At the r²SCAN+rVV10 level, Hg2TeSe (R3m) shows a density of 7.92 g/cc, a ΔE vs. competing phases of 28 meV per atom, a cohesive energy of 1.85 eV/atom and an electronic density of states at the Fermi level N(E_F) of 0.02 per eV per atom.
At the r²SCAN+rVV10 level, LaScOSe2 (Pnma) shows a density of 5.51 g/cc, a ΔE vs. competing phases of 41 meV per atom and a cohesive energy of 6.12 eV/atom.
According to r²SCAN, Mn4FeSb5 (P6_3/mmc) has a density of 6.93 g/cc, a ΔE vs. competing phases of 33 meV per atom, a cohesive energy of 3.19 eV/atom and an electronic density of states at the Fermi level N(E_F) of 0.63 per eV per atom.
At the r²SCAN level, CePt5Al2 (I4/mmm) shows a density of 14.87 g/cc and a cohesive energy of 6.01 eV/atom.
According to r²SCAN+rVV10, Mg2PCl (R-3m) has a density of 2.40 g/cc and a cohesive energy of 3.35 eV/atom.
According to r²SCAN+D4, β-YF3-type lutetium fluoride has a density of 8.04 g/cc and a ΔE vs. competing phases of 56 meV per atom. Experimentally, LuF3 (Pnma) has a density of 8.3 g/cm³.
At the r²SCAN level, LaFe2Si2 (I4/mmm) shows a density of 5.94 g/cc, a cohesive energy of 5.00 eV/atom and an electronic density of states at the Fermi level N(E_F) of 0.53 per eV per atom.
At the r²SCAN level, Tl2Cu2TiS4 (P42/mcm) shows a density of 5.92 g/cc, a ΔE vs. competing phases of -44 meV per atom and a cohesive energy of 4.00 eV/atom.